Simulation summary

According to SevenNet-l3i5 (machine-learned potential), orthorhombic VSi₂ (Fddd) has a total energy with respect to the P6422 structure of -3.35 meV per atom.